Q: What does r²SCAN give for LiO3Ta (R3c, #161) (LiNbO3-type structure, in tension along [10-10], other stresses relaxed)?
A: The bond distance r_Li–O (bond with the largest elongation, ε_tensile = 9.5%) is 2.397 Å and the bond distance r_Li–O (bond with the largest elongation, ε_tensile = 10%) is 2.463 Å.

Q: What does RPBE//rev-vdW-DF2 give for the reaction Mo(N(CH3)2)2* → Mo(CH3NCH2)(N(CH3)2)* + H* on Si-terminated hexagonal MoSi2(10-11) (remark: this method puts whole depositions too far uphill)?
A: The reaction energy at infinite separation of the adsorbed species is -0.12 eV.

Task: estimate the ωB97X-D3(BJ) result for gaseous Mo(O)HCl (name: chlorohydridooxomolybdenum).
Answer: mode 1 harmonic frequency (6 modes sorted low to high) 172 cm-1, mode 2 harmonic frequency (6 modes sorted low to high) 210 cm-1, mode 3 harmonic frequency (6 modes sorted low to high) 406 cm-1, mode 4 harmonic frequency (6 modes sorted low to high) 644 cm-1, mode 5 harmonic frequency (6 modes sorted low to high) 1107 cm-1 and mode 6 harmonic frequency (6 modes sorted low to high) 1896 cm-1

Task: estimate the ωB97M-V/C-PCM//B3LYP-D4 result for the aqueous-phase H2O2 oxidation of the Si(SiH3)3-SiH3 cluster model of Si at its Si-Si bond (3 further explicit waters, etchant at 1 mol/L, multistep oxidation) (remark: this method missed its lab check).
Answer: activation free energy at 25 °C (largest rise from the reactants or any earlier minimum) 140.7 kJ/mol and log10 of the Eyring rate constant per bond (s⁻¹) at 25 °C and 1 M etchant -11.9

Q: What does r2SCAN+rVV10 give for the reaction O-H* + Hf(OtBu)4 → O-Hf(OtBu)3* + tBuOH (Hf(OtBu)4 = tetrakis(tert-butoxo)hafnium) at a full inhibitor layer of acetic acid (bound by AcOH + OH* → C2H3O2* + H2O; 3.4 per nm²) on amorphous SiO2 with 4.1 OH/nm² (1.45 nm² cell) (remark: an unconfirmed saddle; one patch of a glass that a learned potential made; the slab has a lower form)?
A: The smaller reactive H-O separation at the transition state is 1.22 Å, the longer of the two reacting H-O distances at the TS is 1.24 Å, the smaller reactive Hf-O separation at the transition state is 2.17 Å and the longer of the two reacting Hf-O distances at the TS is 4.02 Å.

Task: estimate the r²SCAN result for an O atom (bonded to 2 In, 1 Ga and 1 Zn; 3.68 Å from the defect) at interstitial H (charge +1; as a hydroxyl; nearest metals Zn at 2.3 Å, Ga at 2.5 Å, In at 2.6 Å, Zn at 2.8 Å and In at 2.9 Å) in InGaZnO4 in a low-density amorphous state at 5.53 g/cm³ (remark: such values missed their lab check; a learned potential made the glass).
Answer: ¹⁷O QCC (C_Q) -3.28 MHz and asymmetry ηQ of the quadrupole coupling tensor 0.47

Q: What does r2SCAN+rVV10 give for one H2 molecule in F-doped silicon oxide (SiOF) with 7 at.% F (amorphous Si36F8O68 model) (at one cell's bottleneck, in a ring of 8 Si and 8 O atoms, centred 1.83 Å from the nearest atom of the undisturbed glass, closest contact H to F 2.09 Å, at the transition state) (remark: the glass is a bond-switching model)?
A: The harmonic wavenumber ν̃ of the highest-frequency guest mode in a rigid glass matrix is 4480 cm-1, the harmonic wavenumber ν̃ of the 2nd highest guest mode in a rigid glass matrix is 570 cm-1, the 3rd highest guest harmonic frequency in the frozen-host approximation is 470 cm-1, the 4th highest harmonic frequency of the guest (host atoms fixed) is 330 cm-1 and the 5th highest harmonic frequency of the guest (host atoms fixed) is 240 cm-1.

Q: What does harmonic transition-state theory on r2SCAN+rVV10//rev-vdW-DF2 give for the reaction IrO(hfac)* → Ir(hfac)* + O* on Ir(211) (hfac: hexafluoroacetylacetonate) (remark: the same calculation in rev-vdW-DF2 missed its lab check on barriers)?
A: The log10(k1/s⁻¹), forward step, T = 200 °C is 5.1, the log10(k1/s⁻¹), forward step, T = 300 °C is 6.2, the log10(k1/s⁻¹), forward step, T = 400 °C is 7.0 and the base-10 logarithm of the per-site reverse rate constant in s⁻¹ at 300 °C and unit coverages is 0.6.

Q: What does HSE06//r2SCAN+rVV10 give for a-HfO2 (initially 6.7 OH/nm²) with 3.3 OH/nm² replaced by F (1.20 nm² cell) (remark: a rebuilt layer, which a real surface needn't reach; one patch of a glass that a learned potential made)?
A: The ΔE_vac vs. the unmodified surface (referenced to the potential deep in the slab) is 1.21 eV.

Q: What does rev-vdW-DF2 give for H loss from cyclo[C(CHCH3)CHCH(O)CHCH]* to the surface, giving cyclo[C(CCH3)CHCH(O)CHCH]* + H*, on Ru(10-11) (remark: this method missed its lab check)?
A: The energy barrier for the surface reaction from the adsorbed initial state is 0.40 eV.

Q: What does optB88-vdW give for HfI4 adsorbed on the clean C54 TiSi2(001) surface (coverage 0.64 per nm², intact) (remark: the thin slab distorts; the surface is metastable, as it has a lower form)?
A: The closest bonding distance of adsorbate Hf to surface Si is 2.60 Å.

Task: estimate the LAK + Boltzmann transport with a constant mean free path result for AuGeLu (P6_3mc, #186) (r2SCAN structure) (remark: not checked against measurements).
Answer: [ρ(B) − ρ(0)]/ρ(0) (orbital, B ⊥ J, mean of three axes, Bλ = 100 T nm) 2.8 %, [ρ(B) − ρ(0)]/ρ(0) (orbital, B ⊥ J, mean of three axes, Bλ = 1000 T nm) 120 %, ordinary (orbital) longitudinal magnetoresistance averaged over three axes at a field–mean-free-path product of 100 T nm 0.59 % and ordinary (orbital) longitudinal magnetoresistance averaged over three axes at a field–mean-free-path product of 1000 T nm 13 %

Task: estimate the HSE06 on r2SCAN+rVV10 geometries result for the polar Pca2₁ phase of ZrO2 with 6.25 cat.% Gd and compensating vacancies on 1.56% of O sites (clamped to the polar phase's (001) plane at -1% biaxial strain, in its own lowest orientation, one quasi-random Zr30Gd2O63 cell) (remark: not checked against measurements; 4f levels left out).
Answer: calculated bandgap energy (counting any defect levels) 5.1 eV

Q: What does PBE0-D3(BJ)/SMD//B3LYP-D4 with 12 explicit outer waters give for the dissociation of C4H5O5⁻ into H⁺ and C4H4O5²⁻ in water (ligand, in any protonation state: L-malate) (remark: the method's mean absolute error on like measurements is 1.6 log units)?
A: The pK_a at 25 °C is 3.0.

Task: estimate the PBEsol result for tetragonal (P42/nmc) ZrO2 with S on 6.25% of the anion sites (stress-free, Zr32O60S4 cell) (remark: the same calculation in r2SCAN+rVV10 missed its lab check; the tetragonal cell is distorted, and is tetragonal only on average).
Answer: average clamped static dielectric constant 34.4, smallest principal component of the clamped static dielectric tensor 22.1, intermediate principal component of the static permittivity tensor (clamped) 37.0 and ε_max^S (static, largest principal value) 44.1

Task: estimate the PBEsol result for Si substituting for W at the coincidence interface of tetragonal WSi2(110) with Ti-terminated TiN(111) (one antisite atom per 0.71 nm², matched at 4:9 surface cells, rotated by 0.2°, TiN strained by 1.2% and 0.4%) (remark: not checked against measurements; an idealized interface, with no sites tried inside the TiN).
Answer: solute binding energy at the most stable site relative to a substitutional site in bulk WSi2, negative if bound -3.75 eV